DFT results

## RuTi (space group Pm-3m), dissolved Ni, rich limits set by the pure elements or spontaneous vacancies, ignoring other compounds
RPBE on r2SCAN geometries results
remark: the same calculation in r2SCAN missed its lab check; this route is in doubt
equilibrium activation energy Q for diffusion via Ru vacancies in the Ru-rich limit, measured from its lowest-energy site: 6.59 eV
equilibrium activation energy Q for diffusion via Ti vacancies in the Ru-rich limit, measured from its lowest-energy site: 4.51 eV
equilibrium activation energy Q for diffusion via Ru vacancies in the Ti-rich limit, measured from its lowest-energy site: 4.68 eV
equilibrium activation energy Q for diffusion via Ti vacancies in the Ti-rich limit, measured from its lowest-energy site: 8.52 eV

## Ru2Al3 (space group I4/mmm), gallium impurity atoms dissolved, chemical-potential range limited by precipitation of the pure elements or by vacancies forming spontaneously, without other compounds as competing phases
PBEsol on r2SCAN geometries results
remark: the same calculation in r2SCAN missed its lab check; this route is in doubt
equilibrium activation energy Q for diffusion via Ru vacancies in the Ru-rich limit, measured from its lowest-energy site: 7.57 eV
equilibrium activation energy Q for diffusion via Al vacancies in the Ru-rich limit, measured from its lowest-energy site: 2.83 eV
equilibrium activation energy Q for diffusion via Ru vacancies in the Al-rich limit, measured from its lowest-energy site: 3.64 eV
equilibrium activation energy Q for diffusion via Al vacancies in the Al-rich limit, measured from its lowest-energy site: 4.49 eV

## RuSi (space group Pm-3m), dissolved Sc, rich limits set by the pure elements or spontaneous vacancies, ignoring other compounds
PBEsol on r2SCAN geometries results
remark: the same calculation in r2SCAN missed its lab check; may not be converged with the cell's size; this route is in doubt
equilibrium activation energy Q for diffusion via Ru vacancies in the Ru-rich limit, measured from its lowest-energy site: 7.86 eV
equilibrium activation energy Q for diffusion via Ru vacancies in the Si-rich limit, measured from its lowest-energy site: 5.10 eV